rev-vdW-DF2 predicts that NH2/Ag(111), clean surface (molecularly adsorbed at 0.87 per nm²) has a closest bonding distance of adsorbate N to surface Ag of 2.22 Å.